an N vacancy near the pseudomorphic Al0.25Ga0.75N/GaN(0001) interface (1.6 Å into the Al0.25Ga0.75N from interface 2, the N face, (000-1), of GaN against Al0.25Ga0.75N, at a site bonded to 1 Al + 3 Ga) was studied in HSE06 (remark: one site in one model; this method missed its lab check), where its transition level above valence band of GaN (+3/+1) equals 0.44 eV, its transition level below conduction band of GaN (+3/+1) equals 2.77 eV, its transition level above valence band of Al0.25Ga0.75N (+3/+1) equals 0.67 eV, its transition level below conduction band of Al0.25Ga0.75N (+3/+1) equals 3.04 eV, its transition level above valence band of GaN (+1/0) equals 3.12 eV and its transition level below conduction band of GaN (+1/0) equals 0.09 eV.
an N vacancy near the interface of Si3N4 on the polar faces of GaN (a-Si3N4/GaN(0001) Ga-face, interface 1, 1.2 Å into the a-Si3N4, site bonded to 1 Ga and 2 Si) was studied in TASK (remark: one site in one model; a metastable level in HSE06; the glass itself may hold the carrier; the same calculation in HSE06 missed its lab check), where its transition level above valence band of GaN (+3/+2) equals 0.62 eV.
Within r2SCAN, an N vacancy near the interface of Al2O3 on GaN(0001) (1.5 Å into the GaN from interface 1, the Ga face, (0001), of GaN against Al2O3) (remark: one site in one model; the defect moves or rebonds away from this site; includes a wider rearrangement of the stack; the same calculation in HSE06 missed its lab check) is found to have a transition level above valence band of GaN (+3/+1) of 0.87 eV.
an N dangling bond (backed by three Ga) with S in place of the N near the interface of SiO2 on the polar faces of GaN (SiO2/GaN interface 2, nitrogen-polar (000-1) orientation of the GaN, 1.0 Å into the GaN) was studied in TASK (remark: one site in one model; one charge is only metastable; the same calculation in HSE06 missed its lab check), where its transition level above valence band of GaN (+1/0) equals -0.47 eV.